Computed values

At the r2SCAN+rVV10 level, a surface Hf atom (bonded to 3 O and 3 F, and to Cl of the adsorbate; 2.7 Å below the adsorbate-free surface's top heavy atom) beside reacted Si2Cl6 (split into Cl5FSi2 (with F from the slab, on Hf) and Cl (on Hf)) on amorphous HfO<sub>2</sub> surface at a coverage of 6.7 F atoms per nm² (coverage 0.84 per nm²) (remark: one small patch, and a learned potential made the glass; the surface is metastable, as it has a lower form; other products may be lower) shows a shortest bond length Hf-O of 1.97 Å, a longest bond length Hf-O of 2.01 Å, a shortest bond length Hf-F of 2.19 Å, a longest bond length Hf-F of 2.29 Å and a bond length Hf-Cl (to the adsorbate) of 2.76 Å.